At the DFT (PBEsol) level, Ga₂CaSb (space group P4/mmm) shows a volume of 22.2 Å³ per atom.